formula & symmetry & case & functional & remark & result \\
\hline
Cu & Fm3̄m, No. 225 & substrate-free layer, 0.72 nm thick, parallel to the (100) plane, 4 layers of atoms, upper face decorated with ordered hydrogen adatoms at an areal density of 7.8 nm⁻² & RPBE on rescaled r²SCAN geometries & this method missed its lab check on elements' work functions & mean work function φ (upper and lower surfaces) 4.40 eV \\
Rh & Fm3̄m, No. 225 & substrate-free layer, 1.1 nm thick, parallel to the (111) plane, 5 layers of atoms, upper face decorated with ordered oxygen adatoms at an areal density of 8 nm⁻² & RPBE on rescaled r²SCAN geometries & this method missed its lab check on elements' work functions & mean work function φ (upper and lower surfaces) 5.43 eV \\
an adlayer of NO on Ru(0001) & - & 1.02 nm² cell & rev-vdW-DF2 & - & surface work function at 9.8 adsorbates/nm² 6.33 eV; Bader net charge per adsorbed species (mean) at 9.8/nm² -0.44 e; surface work function at 11.8 adsorbates/nm² 6.41 eV; Bader net charge per adsorbed species (mean) at 11.8/nm² -0.42 e; surface work function at 13.8 adsorbates/nm² 6.96 eV; Bader net charge per adsorbed species (mean) at 13.8/nm² -0.45 e \\
C/Ir(111) adlayer system with atomic C & - & slab cell with a surface area of 1.03 nm² & rev-vdW-DF2 & - & surface work function at 1.0 adsorbates/nm² 5.78 eV; Bader net charge per adsorbed species (mean) at 1.0/nm² -0.46 e; surface work function at 3.9 adsorbates/nm² 5.92 eV; Bader net charge per adsorbed species (mean) at 3.9/nm² -0.44 e; surface work function at 5.8 adsorbates/nm² 6.02 eV; Bader net charge per adsorbed species (mean) at 5.8/nm² -0.41 e \\